Calculations on an O atom (bonded to 3 In and 1 Zn at 2.07 to 2.25 Å) in amorphous InGaZnO4 with a low mass density of 5.24 g cm⁻³ (no defects, quench #3) with r2SCAN with semicore states (remark: such values missed their lab check; a learned potential made the glass) yield a ¹⁷O NMR quadrupolar coupling parameter C_Q of -2.96 MHz.